Simulation summary

1L platinum ditelluride contacted by rhodium (111)
functional: r2SCAN+rVV10 with HSE06 band edges
remark: the sheet didn't stay whole; this method failed a lab check: a barrier's change between two contacts, against spectra
electron barrier: 1.06 eV
hole barrier: -0.411 eV

lanthanum disilicate (011)/rhombohedral lanthanum aluminate (10-14) interface
functional: r2SCAN+rVV10 with HSE06 band edges
valence offset (film less substrate): 0.496 eV
conduction offset (film less substrate): 2.20 eV

Fm-3m PbS(110) on C2/m BaBiO3(010), fit 3
functional: r2SCAN+rVV10
work of separation: 0.930 J/m²
shortest distance across: 1.65 Å
interface dipole: -0.0548 eV

titanium nitride (100)/KHoS2 (10-14) junction
functional: r2SCAN+rVV10
remark: this method failed a lab check: work of separation
work of separation: 0.715 J/m²